- MgHg3S4 (P-43m): TASK electron effective mass 0.18 m0
- Ti2Ag5 (I4/mmm): MS-B86bl reflectance at 589 nm 73.30 %, index of refraction n for 589 nm light 2.030, extinction coefficient κ (λ = 589 nm) 4.608, index of refraction n for 193 nm light 0.961, extinction coefficient κ (λ = 193 nm) 1.748
- SnTaS2Te2 (P3m1): r²SCAN+D3(BJ) calculated density 6.752 g/cm^3, mean distance to the closest neighbouring atom 2.649 angstrom, unit-cell parameter a 3.703 angstrom, unit-cell edge length c 12.82 angstrom, mean distance between the tin site and the 3 closest atoms 2.593 angstrom
- Nb6MoPd (I4/mmm): MACE-MPA-0 (machine-learned potential) (remark: without LO-TO splitting) highest optical phonon frequency at Γ 224 cm⁻¹
- WCo4NiSi9 (R3m), uniaxial strain ∥ [1-100]: -2.4%: HISS electronic DOS in a window of about ±0.4 eV centered on the Fermi energy 0.232 states/eV per atom
- In2Ga5P6Sb (R3m): HSE06 mean atomic volume 23.0 Å³/atom
- K3AlF6 (Fm-3m), Immm starting geometry: PBEsol+D3(BJ) relative total energy (Fm-3m phase taken as zero) -0.01 meV per atom
- InGaP2 (Pmm2): OFR2 electronic DOS in a window of about ±0.2 eV centered on the Fermi energy 0.368 states/eV per atom, average Fermi velocity 9.933 10⁵ m/s